Computed values

Calculations on the band of the rock of CH3 bonded to Si (the highest in wavenumber of 3 such; 3 modes per cell) at the reacting site before the step O-SiMe3* + SiH(NMe2)3 → O-SiH(NMe2)2* + SiMe3(NMe2) (earlier: SiMe3(NMe2) binds at O-H and loses NMe2 as HNMe2) on α-cristobalite SiO2(101) surface with 4.9 single silanol groups per nm² (in-plane cell area of 1.6 nm²) with PBEsol (remark: not checked against measurements) yield an infrared intensity (per cell, field normal to the surface) of 50 km/mol.